- amorphous InGaZnO4, O atom (bonded to 1 In and 3 Zn; 2.70 Å from the defect) at an O vacancy holding two H (charge +2; as one H on metal and a hydroxyl; the missing O was bonded to 2 In, 1 Ga and 1 Zn; nearest metals Ga at 2.0 Å, In at 2.2 Å, Zn at 2.5 Å, In at 2.5 Å and Zn at 3.2 Å): HSE06 on r²SCAN geometries (remark: such values missed their lab check; a learned potential made the glass) quadrupole coupling C_Q of ¹⁷O -2.42 MHz